First-principles data

r2SCAN with spin–orbit coupling gives electrons in Cs2SnSe3 (C2/m) a Seebeck coefficient at 600 K (doping 1e+18 per cm³) of -683 μV/K, a Seebeck coefficient at 600 K (doping 1e+19 per cm³) of -485 μV/K, a Seebeck coefficient at 600 K (doping 1e+20 per cm³) of -290 μV/K and a Seebeck coefficient at 600 K (doping 1e+21 per cm³) of -110 μV/K.
r2SCAN with spin–orbit coupling gives p-type transport in KAs4O6I (P6/mmm) a Seebeck coefficient at 600 K (doping 1e+18 per cm³) of 687 μV/K, a Seebeck coefficient at 600 K (doping 1e+19 per cm³) of 489 μV/K, a Seebeck coefficient at 600 K (doping 1e+20 per cm³) of 293 μV/K and a Seebeck coefficient at 600 K (doping 1e+21 per cm³) of 108 μV/K.
HSE06 with spin–orbit coupling gives p-type transport in MgS2 (Pa-3) a Seebeck coefficient at 600 K (doping 1e+18 per cm³) of 722 μV/K, a Seebeck coefficient at 600 K (doping 1e+19 per cm³) of 524 μV/K, a Seebeck coefficient at 600 K (doping 1e+20 per cm³) of 326 μV/K and a Seebeck coefficient at 600 K (doping 1e+21 per cm³) of 137 μV/K.
HSE06 with spin–orbit coupling predicts that p-type transport in Sc2O2(SeO3) (P2_1/c) (remark: The holes are so heavy that they may hop rather than move in bands, which the calculation assumes) has a Seebeck coefficient at 600 K (doping 1e+18 per cm³) of 791 μV/K, a Seebeck coefficient at 600 K (doping 1e+19 per cm³) of 592 μV/K, a Seebeck coefficient at 600 K (doping 1e+20 per cm³) of 395 μV/K and a Seebeck coefficient at 600 K (doping 1e+21 per cm³) of 203 μV/K.